DFT results

gaseous AlMe(acac), name: (acetylacetonato)(methyl)aluminium
functional: ωB97X-D3(BJ)
zero-point vibrational energy (ZPVE): 4.080 eV

gaseous PbMe2⁻, doublet, anion of: dimethyllead
functional: ωB97X-D3(BJ)
zero-point vibrational energy (ZPVE): 1.864 eV

gaseous CuF(OH)⁺, triplet, cation of: fluoro(hydroxo)copper
functional: ωB97X-D3(BJ)
remark: a ground state's spin is unsure
zero-point vibrational energy (ZPVE): 0.351 eV

gaseous RhCp(NMe3), name: (cyclopentadienyl)(trimethylamine)rhodium
functional: ωB97X-D3(BJ)
zero-point vibrational energy (ZPVE): 5.638 eV

gaseous IrO2F2⁺, singlet, cation of: difluorodioxoiridium
functional: ωB97X-D3(BJ)
zero-point vibrational energy (ZPVE): 0.306 eV
lowest harmonic wavenumber ν̃_min: 161 cm-1
maximum harmonic vibrational wavenumber: 1131 cm-1

gaseous SnH(vinyl), name: hydrido(vinyl)tin
functional: ωB97X-D3(BJ)
zero-point vibrational energy (ZPVE): 1.280 eV
lowest harmonic wavenumber ν̃_min: 125 cm-1
maximum harmonic vibrational wavenumber: 3192 cm-1

gaseous Bi(SiH3)2, name: bis(silyl)bismuth
functional: ωB97X-D3(BJ)
zero-point vibrational energy (ZPVE): 1.354 eV

gaseous PH2F⁻, doublet, anion of: fluorophosphine
functional: ωB97X-D3(BJ)
remark: the ion is at best metastable
zero-point vibrational energy (ZPVE): 0.446 eV